| Formula | Method | Remark | Energy change on segregation from the lowest-energy site in bulk Rh (negative if energetically favourable) [eV] |
|---|---|---|---|
| Pb transport along the Σ11 (113)/[1-10] symmetric tilt grain boundary in face-centred cubic Rh | DFT (PBEsol) | the same calculation in r2SCAN missed its lab check | -0.51 |